Simulation summary

A Ga substitutional on Nb (Ga(Nb)) in AlB2-type NbB₂ (4.17% Ga) was studied in HSE06 hybrid DFT, where its density of states within about 0.4 eV of the Fermi level equals 0.285 states/eV per atom.